compound  space group  theory  Y-site Vzz [×10²¹ V/m²]  asymmetry parameter of the electric field gradient at Y  Cu-site Vzz [×10²¹ V/m²]  asymmetry parameter of the electric field gradient at Cu  magnitude of CQ(Cu) [MHz]  frequency of the uppermost Cu NQR line [MHz]
YPt2CuGa  I-4m2  r2SCAN  9.68  0.00  -1.02  0.00  5.45  2.72